First-principles data

a shorted capacitor of polar (Pca21) Hf0.5Zr0.5O2 (001) between Ti-ended TiN(111) electrodes, 8 cation planes thick, ordered alloy, rock-salt TiN strained to fit the film, abrupt single-domain model, polarization counted from cubic fluorite, with Pt in place of the metal of the electrode's first plane at its top interface, polarized toward the top interface
functional: r2SCAN+rVV10
remark: not checked against measurements; an electrode reconstructed; the reference film became distorted at an interface
shift of the top interface's electron barrier from the unmodified interface's: 2.45 eV